DFT results

At the vdW-DF-cx level, KBiPb in Imma (remark: doubtful: the cell and its end members may not have kept one structure) shows an excess enthalpy over a mechanical mixture of Fd-3m KBi₂ and Fd-3m KPb₂ of -6.893 meV atom⁻¹.